Calculated properties

Formula & Space group & System & Theory & Calculated minimum direct energy gap [eV] \\
\hline
LuLa3O6 & P3m1, trigonal & +2.4% uniaxial strain along [0001] & DSH+SOC & 6.639 \\